Simulation summary

We ran GGA-PBEsol on Pt on the Pd site (Pt_Pd) in L12 LuPd3 (on 1 of 24 sublattice sites) and found that its unit-cell parameter a is 4.018 angstrom, its ⟨dNN⟩ (dopant site, 12-fold coordination) is 2.841 angstrom and its per-atom volume change ΔV/V0 is 0.030 %.
When Au on the Ru site (Au_Ru) in RuFe2Pt (space group P4/mmm) (on 1 of 8 sublattice sites) is calculated with GGA-PBEsol, the unit-cell parameter a is 3.829 angstrom, the lattice parameter c is 3.517 angstrom, the ⟨dNN⟩ (dopant site, 12-fold coordination) is 2.687 angstrom and the per-atom volume change ΔV/V0 is 1.164 %.